With r2SCAN, we obtain for Y6P3TeS2 (C2/m) a ⟨q_Bader⟩(Y) of 1.79 e, a ⟨q_Bader⟩(P) of -2.05 e, a ⟨q_Bader⟩(Te) of -1.42 e and a ⟨q_Bader⟩(S) of -1.57 e.
Calculations on Cl₆CsCuZn₂ (C2/c) with r²SCAN+rVV10 yield a ⟨q_Bader⟩(Cs) of 0.89 e, a ⟨q_Bader⟩(Cu) of 0.64 e, a ⟨q_Bader⟩(Zn) of 1.17 e and a ⟨q_Bader⟩(Cl) of -0.64 e.